Computed values

Compound	System	Method	Remark	Adsorption energy E<sub>ads</sub> before reaction (negative = exothermic) [eV]	E<sub>rxn</sub> (product minus isolated reactants) [eV]
amorphous SiO2 with 4.1 F per nm²	etch step (*O)2SiF2 + CF2(g) → (*O)SiF2-CF2-*O (CF2 inserting into the Si-O back bond; once the site has reacted with 1 HF), at a site with one Si that starts bonded to F at 1.56, F at 1.57, O at 1.60 and O at 1.60 Å, whose 1.60 Å bond breaks, 1.45 nm² cell	RPBE//r2SCAN+rVV10	not checked against measurements; one patch of a glass that a learned potential made; one site of one small amorphous model; the surface is metastable, as it has a lower form	0.15	-0.07